SnCuAgSe3 (010) surface in #8, 8.3 Å thick; DFT-PBE (remark: doubtful: it includes the strain energy of another functional's geometry); surface energy σ 0.22 J m-2
NbTaN in #157; SCAN; DOS within ~0.4 eV of EF 0.379 states/eV per atom